First-principles data

Crystal  Space group  Theory  Cell volume per atom [Å^3/atom]
Na₂La₂NCl₅  I4/mmm  PET-OMat-S+D3(BJ) (machine-learned potential)  27